1. InAlGaN$_{3}$ (Cm): DFT (PBE) alloy formation enthalpy from the Cm parent compounds InGa$_{2}$N$_{3}$ and InAl$_{2}$N$_{3}$ -1.824 meV per atom